compound, case, theory, remark, dissociation energy at 0 K [eV]
the gas-phase dissociation AlMe(OSiH3)⁺ → Al(OSiH3)⁺ + CH3, -, ωB97M-V//ωB97X-D3(BJ), not checked against measurements, 3.83
the gas-phase dissociation [(InI3)2]⁺ (rearranged) → InI3⁺ + InI3, -, ωB97M-V//ωB97X-D3(BJ), not checked against measurements, 1.80
"TeS⁺ + S dissociation channel of the isolated, rearranged TeS₂⁺ ion", -, ωB97M-V//ωB97X-D3(BJ), not checked against measurements, 2.96
loss of a neutral I atom from gaseous LiI⁻ to give Li⁻, -, ωB97M-V//ωB97X-D3(BJ), not checked against measurements, 3.60
the gas-phase dissociation (SiF3)2O⁺ → SiF3O⁺ + SiF3, parent molecule: hexafluorodisiloxane, ωB97M-V//ωB97X-D3(BJ), not checked against measurements, 5.92
unimolecular decomposition of the free ReOF₂ cation to F + ReOF⁺, -, ωB97M-V//ωB97X-D3(BJ), not checked against measurements; a ground state's spin is unsure, 5.02
gas-phase reaction OsS₂⁻ → OsS + S⁻, -, ωB97M-V//ωB97X-D3(BJ), "not checked against measurements; unsure, as CCSD(T) disagrees", 5.53
gas-phase dissociation FeCp(NH2)⁻ → Fe(NH2) + Cp⁻, -, ωB97M-V//ωB97X-D3(BJ), not checked against measurements; a ground state's spin is unsure, 2.62
gas-phase dissociation AlMe2(GeH3)⁻ → AlMe(GeH3)⁻ + CH3, -, ωB97M-V//ωB97X-D3(BJ), not checked against measurements, 2.40
removal of a neutral OH fragment from Zr(OH)₂⁺ in vacuum to leave Zr(OH)⁺, -, ωB97M-V//ωB97X-D3(BJ), not checked against measurements, 5.48
gas-phase dissociation Al(CH2Ph)Cl2⁺ → Al(CH2Ph)Cl + Cl⁺, -, ωB97M-V//ωB97X-D3(BJ), not checked against measurements, 9.88
the gas-phase dissociation MoO2Cl2(SMe2)⁻ → MoOCl2(SMe2) + O⁻, -, ωB97M-V//ωB97X-D3(BJ), not checked against measurements; a ground state's spin is unsure, 6.16